Simulation summary

- Sn5Si9 (R3m, No. 160): PET-OMAD-S (machine-learned potential) bulk modulus 64 GPa
- ordered Zr0.25Ti0.75O2 (Cm, No. 8), biaxially strained by +0.8% in the (100) plane: r2SCAN+D3(BJ)-ATM (remark: doubtful) effective mass of electrons 2.28 m0
- VAl2Ge (P4/mmm, No. 123): SevenNet-l3i5 (machine-learned potential) heat of formation -0.1 eV per atom
- InScZnO4 (R3m, No. 160): PBEsol atomic volume 13 A^3/atom